We ran r²SCAN+rVV10 on amorphous La-Hf-O-N (cation ratio La:Hf = 61:39, N/(N+O) = 0.28) (remark: a learned potential made the glass) and found that its density is 7.436 g/cm^3, its Young's modulus is 95.0 GPa, its cation coordination number (mean) is 6.09, its avg. bond length is 2.361 angstrom and its formation energy per atom is -3.10 eV/atom. We ran r²SCAN+rVV10 on amorphous Ge–Si–Se–S (23 at.% Ge, 29 at.% Si, 24 at.% Se and 24 at.% S) (remark: a learned potential made the glass) and found that its density is 3.295 g/cm^3, its Young's modulus is 33.8 GPa, its mean coordination is 3.02, its avg. bond length is 2.325 angstrom and its formation energy per atom is -0.256 eV/atom. We ran r²SCAN+rVV10 on amorphous Si oxynitride with 42% N (remark: a learned potential made the glass) and found that its density is 2.537 g/cm^3, its Young's modulus is 125 GPa, its cation coordination number (mean) is 3.98, its avg. bond length is 1.683 angstrom and its formation energy per atom is -2.03 eV/atom. We ran r²SCAN+rVV10 on amorphous Al61Zr39 oxide (remark: a learned potential made the glass) and found that its density is 4.255 g/cm^3, its Young's modulus is 144 GPa, its cation coordination number (mean) is 5.35, its avg. bond length is 1.962 angstrom and its formation energy per atom is -3.41 eV/atom. When amorphous W–Si (67 at.% W and 33 at.% Si) is calculated with DFT-r2SCAN (remark: a learned potential made the glass), the density is 14.58 g/cm^3, the mean coordination is 12.3, the avg. bond length is 2.788 angstrom and the formation energy per atom is 0.132 eV/atom. We ran r²SCAN+rVV10 on amorphous In51Si28Ga21 oxide (remark: a learned potential made the glass) and found that its density is 5.291 g/cm^3, its Young's modulus is 102 GPa, its cation coordination number (mean) is 5.00, its avg. bond length is 1.986 angstrom and its formation energy per atom is -2.19 eV/atom. We ran r²SCAN+rVV10 on amorphous Hf-Zr-Sc-O-N (cation ratio Hf:Zr:Sc = 85:9:6, N/(N+O) = 0.5) (remark: a learned potential made the glass) and found that its density is 9.424 g/cm^3, its Young's modulus is 157 GPa, its cation coordination number (mean) is 5.91, its avg. bond length is 2.145 angstrom and its formation energy per atom is -2.69 eV/atom. We ran r²SCAN+rVV10 on amorphous ZrTiHfYOx (Zr:Ti:Hf:Y = 36:27:22:15) (remark: a learned potential made the glass) and found that its density is 5.888 g/cm^3, its Young's modulus is 130 GPa, its cation coordination number (mean) is 6.29, its avg. bond length is 2.108 angstrom and its formation energy per atom is -3.61 eV/atom. We ran r²SCAN+rVV10 on amorphous Sn–Ge–Te–S (14 at.% Sn, 36 at.% Ge, 19 at.% Te and 31 at.% S) (remark: a learned potential made the glass) and found that its density is 4.756 g/cm^3, its Young's modulus is 31.0 GPa, its mean coordination is 2.96, its avg. bond length is 2.587 angstrom and its formation energy per atom is -0.144 eV/atom. When amorphous TaZrAlOx (Ta:Zr:Al = 67:26:7) is calculated with r²SCAN+rVV10 (remark: a learned potential made the glass), the density is 6.888 g/cm^3, the Young's modulus is 102 GPa, the cation coordination number (mean) is 5.76, the avg. bond length is 1.998 angstrom and the formation energy per atom is -3.18 eV/atom. We ran r²SCAN+rVV10 on amorphous B-Si-O-N (cation ratio B:Si = 54:46, N/(N+O) = 0.11) (remark: a learned potential made the glass) and found that its density is 2.100 g/cm^3, its Young's modulus is 51.0 GPa, its cation coordination number (mean) is 3.43, its avg. bond length is 1.518 angstrom and its formation energy per atom is -2.50 eV/atom. When amorphous Ge15In15Te70 is calculated with r²SCAN+rVV10 (remark: a learned potential made the glass), the density is 5.610 g/cm^3, the Young's modulus is 23.0 GPa, the mean coordination is 2.91, the avg. bond length is 2.783 angstrom and the formation energy per atom is -0.0781 eV/atom. When amorphous Si-Al-O-N (cation ratio Si:Al = 88:12, N/(N+O) = 0.53) is calculated with r²SCAN+rVV10 (remark: a learned potential made the glass), the density is 2.822 g/cm^3, the Young's modulus is 173 GPa, the cation coordination number (mean) is 4.02, the avg. bond length is 1.712 angstrom and the formation energy per atom is -1.88 eV/atom. We ran r²SCAN+rVV10 on amorphous Zn29Hf27In24Ga20 oxide (remark: a learned potential made the glass) and found that its density is 6.937 g/cm^3, its Young's modulus is 102 GPa, its cation coordination number (mean) is 5.13, its avg. bond length is 2.047 angstrom and its formation energy per atom is -2.37 eV/atom. We ran r²SCAN+rVV10 on amorphous Hf-Al-O-N (cation ratio Hf:Al = 59:41, N/(N+O) = 0.25) (remark: a learned potential made the glass) and found that its density is 7.499 g/cm^3, its Young's modulus is 158 GPa, its cation coordination number (mean) is 5.38, its avg. bond length is 2.027 angstrom and its formation energy per atom is -2.98 eV/atom. When amorphous silicon germanium oxide (Si0.57Ge0.43O2) is calculated with r²SCAN+rVV10 (remark: a learned potential made the glass), the density is 2.796 g/cm^3, the Young's modulus is 56.1 GPa, the cation coordination number (mean) is 4.01, the avg. bond length is 1.676 angstrom and the formation energy per atom is -2.43 eV/atom. When amorphous Ge–As–Se–S (24 at.% Ge, 30 at.% As, 20 at.% Se and 26 at.% S) is calculated with r²SCAN+rVV10 (remark: a learned potential made the glass), the density is 3.927 g/cm^3, the Young's modulus is 22.1 GPa, the mean coordination is 2.77, the avg. bond length is 2.374 angstrom and the formation energy per atom is -0.110 eV/atom. We ran r²SCAN+rVV10 on amorphous Hf86Ta14 oxide (remark: a learned potential made the glass) and found that its density is 9.299 g/cm^3, its Young's modulus is 135 GPa, its cation coordination number (mean) is 6.44, its avg. bond length is 2.096 angstrom and its formation energy per atom is -3.62 eV/atom. When amorphous Si-Zr-O-N (cation ratio Si:Zr = 83:17, N/(N+O) = 0.32) is calculated with r²SCAN+rVV10 (remark: a learned potential made the glass), the density is 2.983 g/cm^3, the Young's modulus is 110 GPa, the cation coordination number (mean) is 4.21, the avg. bond length is 1.760 angstrom and the formation energy per atom is -2.35 eV/atom. We ran r²SCAN+rVV10 on amorphous HfAlZrNbOx (Hf:Al:Zr:Nb = 56:20:17:7) (remark: a learned potential made the glass) and found that its density is 7.368 g/cm^3, its Young's modulus is 140 GPa, its cation coordination number (mean) is 6.02, its avg. bond length is 2.055 angstrom and its formation energy per atom is -3.55 eV/atom. When amorphous Ta73Zr22Al5 oxide is calculated with r²SCAN+rVV10 (remark: a learned potential made the glass), the density is 7.287 g/cm^3, the Young's modulus is 111 GPa, the cation coordination number (mean) is 5.98, the avg. bond length is 2.013 angstrom and the formation energy per atom is -3.16 eV/atom. We ran r²SCAN+rVV10 on amorphous Ge–As–Se (38 at.% Ge, 19 at.% As and 43 at.% Se) (remark: a learned potential made the glass) and found that its density is 4.697 g/cm^3, its Young's modulus is 29.5 GPa, its mean coordination is 2.94, its avg. bond length is 2.446 angstrom and its formation energy per atom is -0.0891 eV/atom. When amorphous AlTiYOx (Al:Ti:Y = 59:24:17) is calculated with r²SCAN+rVV10 (remark: a learned potential made the glass), the density is 3.741 g/cm^3, the Young's modulus is 129 GPa, the cation coordination number (mean) is 5.18, the avg. bond length is 1.954 angstrom and the formation energy per atom is -3.36 eV/atom. When amorphous As–Sb–Te (18 at.% As, 27 at.% Sb and 55 at.% Te) is calculated with r²SCAN+rVV10 (remark: a learned potential made the glass), the density is 5.697 g/cm^3, the Young's modulus is 21.2 GPa, the mean coordination is 2.62, the avg. bond length is 2.798 angstrom and the formation energy per atom is 0.0490 eV/atom.